compound & case & functional & remark & equilibrium charge state for E$_{F}$ = E$_{VBM}$ of 4H-SiC [e] & stable charge state at the CBM of 4H-SiC [e] \\
\hline
a C dangling bond (backed by three C, a C on a Si site of the top layer) with added NH2 near the interface of SiO2 on the polar faces of 4H-SiC (model 4) & 1.1 Å into the 4H-SiC from interface 1, the Si face, (0001), of 4H-SiC against SiO2 & DFT-r2SCAN & one site in one model; shallow levels aren't counted; a lower structure may be missing; the defect moves or rebonds away from this site; its depth differs with its charge & 1 & 0.00 \\